1. Y₂ScZrO₅N in No. 157: r2SCAN mass per unit volume 4.95 g/cm^3, E_compound − E_competing phases 16 meV atom⁻¹, energy of cohesion 7.20 eV/atom
2. SbAsSe₄ in No. 5: r2SCAN+rVV10 mass per unit volume 5.26 g/cm^3, E_compound − E_competing phases 13 meV atom⁻¹, energy of cohesion 2.94 eV/atom
3. CaCuAs in No. 129: r2SCAN mass per unit volume 5.11 g/cm^3, E_compound − E_competing phases 94 meV atom⁻¹, energy of cohesion 3.81 eV/atom
4. BaIn₂BiSb in No. 164: r2SCAN+rVV10 mass per unit volume 6.38 g/cm^3, E_compound − E_competing phases 14 meV atom⁻¹, energy of cohesion 3.16 eV/atom, electronic DOS g(EF) 0.00 per eV per atom
5. ScTi3N5 in Cmcm: r2SCAN mass per unit volume 4.70 g/cm^3, E_compound − E_competing phases 32 meV atom⁻¹, energy of cohesion 6.45 eV/atom, electronic DOS g(EF) 0.01 per eV per atom
6. FeCN₃H₆S₂ in No. 15: r2SCAN+rVV10 mass per unit volume 1.91 g/cm^3, E_compound − E_competing phases 9 meV atom⁻¹, energy of cohesion 4.00 eV/atom
7. Ga₇B₃ in No. 147: r2SCAN mass per unit volume 5.79 g/cm^3, E_compound − E_competing phases 162 meV atom⁻¹, energy of cohesion 3.68 eV/atom, electronic DOS g(EF) 0.24 per eV per atom
8. Pt₃InAs₅ in No. 14: r2SCAN+rVV10 mass per unit volume 10.62 g/cm^3, E_compound − E_competing phases 82 meV atom⁻¹, energy of cohesion 4.55 eV/atom, electronic DOS g(EF) 0.12 per eV per atom